A (010) slab of Zr2PtGe (space group P2_1/m) (7.8 Å film) was studied in PBEsol, where its electron work function equals 3.93 eV.

The (100) surface of PrTiGe (space group P4/nmm) (4.0 Å film) was studied in PBEsol, where its electron work function equals 3.01 eV.

A (11-20) slab of RhPd (space group P3m1) (5.4 Å film) was studied in r2SCAN+SOC, where its electron work function equals 4.88 eV.

A (110) slab of Y8RuCu2 (space group C2/m) (9.6 Å film) was studied in WC, where its electron work function equals 2.17 eV.

A (001) slab of Sc3Se2S2 (space group C2/m) (6.4 Å film) was studied in r2SCAN, where its electron work function equals 4.23 eV.

A (110) slab of NbW2Ge2Si4 (space group I4mm) (9.2 Å film) was studied in SCAN+rVV10, where its electron work function equals 4.38 eV.

Within HSE06, a (100) slab of AgInBi (space group Immm) (4.2 Å film) is found to have an electron work function of 4.55 eV.

Within BEEF-vdW, the (100) surface of TaW5 (space group C2/m) (14.3 Å film) is found to have an electron work function of 4.42 eV.

Within vdW-DF3-opt2, the (110) surface of MgAg2Zn (space group Fm-3m) (6.8 Å film) is found to have an electron work function of 4.43 eV.

The (110) surface of Pd4Cu5 (space group I4/mmm) (22.6 Å film) was studied in BEEF-vdW, where its electron work function equals 4.97 eV.

A (111) slab of VRu3 (space group Pm-3m) (10.8 Å film) was studied in r2SCAN, where its electron work function equals 4.79 eV.

Within PBEsol, a (100) slab of NiSi2P3 (space group Imm2) (5.2 Å film) is found to have an electron work function of 5.15 eV.

Within r2SCAN+rVV10, a (010) slab of Zr3CoBi (space group P2_1/m) (7.9 Å film) is found to have an electron work function of 3.68 eV.

Within r2SCAN, a (100) slab of TaWMo4 (space group Cmmm) (4.5 Å film) is found to have an electron work function of 4.48 eV.

Within HSEsol+SOC, a (11-20) slab of HfAgZn (space group P-6m2) (11.3 Å film) is found to have an electron work function of 4.54 eV.

A (11-20) slab of Sc4Ag2ZnGa (space group R-3m) (9.5 Å film) was studied in HISS, where its electron work function equals 3.84 eV.

Within r2SCAN+rVV10, a (110) slab of Nb4VMn5 (space group P4/mmm) (6.3 Å film) (remark: doubtful) is found to have an electron work function of 4.50 eV.

A (010) slab of Nb2W2Mo (space group Fmm2) (6.8 Å film) was studied in r2SCAN+rVV10, where its electron work function equals 4.84 eV.

Within SCAN+rVV10, a (110) slab of Sc4FeAl3 (space group P4/mmm) (9.1 Å film) (remark: doubtful) is found to have an electron work function of 3.92 eV.

A (101) slab of UCuSb2 (space group P4/nmm) (3.9 Å film) was studied in BEEF-vdW, where its electron work function equals 4.50 eV.

Experiment gives PtSi (Pnma) a work function of 4.97 eV. A (110) slab of MnP-type PtSi (9.1 Å film) was studied in GAM, where its electron work function equals 4.68 eV.

A (001) slab of Cr2As (space group P4/nmm) (6.2 Å film) was studied in r2SCAN, where its electron work function equals 3.67 eV.

Within r2SCAN, a (100) slab of BaMg2AuAg (space group I4mm) (6.7 Å film) is found to have an electron work function of 3.23 eV.

Within HSE06, a (10-10) slab of Sc4Ni2ZnGa (space group R-3m) (5.3 Å film) is found to have an electron work function of 3.46 eV.

The (100) surface of CaNiO3 (space group I4/mcm) (10.1 Å film) was studied in r2SCAN, where its electron work function equals 5.89 eV.

Within HSE06, a Sb atom occupying a Hf lattice site in a sheet of HfTaS2Se2 (1 in 6) (remark: doubtful) is found to have an electron work function of 4.89 eV.

The (100) surface of Rh2AgSn2 (space group P4/mbm) (11.3 Å film) was studied in r2SCAN, where its electron work function equals 4.47 eV.

A (11-20)-cut slab of Zr3C (about 8 Å thick, with Ta for the outermost Zr) was studied in PBEsol, where its electron work function equals 3.60 eV.

A (110) slab of Ru3Ir2NiAl2 (space group P4/mmm) (9.6 Å film) was studied in PBEsol, where its electron work function equals 5.05 eV.

A neutral Sb antisite on the S site (site 3 of 4) in a sheet of Sb6S4Se2Te3 (30-atom cell) was studied in GAM (remark: doubtful), where its electron work function equals 4.79 eV.

Within r2SCAN, the (110) surface of Zr2Al3 (space group P4/m) (9.4 Å film) is found to have an electron work function of 3.61 eV.

Within PBEsol, a (100) slab of AuSn3Sb (space group P2_1/c) (9.6 Å film) is found to have an electron work function of 4.30 eV.